Simulation summary

Crystal; Symmetry; Case; Method; Remark; Binding-energy shift of the As 3d photoemission peak from its position in the defect-free material [eV]; Initial-state contribution to the As 3d core-level shift relative to the perfect crystal [eV]; Final-state term of the As 3d CLS (referenced to the defect-free bulk) [eV]
zinc-blende GaAs; F-43m; Be_Ga-V_As associate, charge 0, atom: As with 1 Be at 2.21 Å and 3 Ga at 2.45 to 2.46 Å, 2.2 Å from the defect; r²SCAN ΔSCF; "such values missed their lab check; one k-point can split like atoms by about 0.3 eV"; -0.17; -0.25; 0.08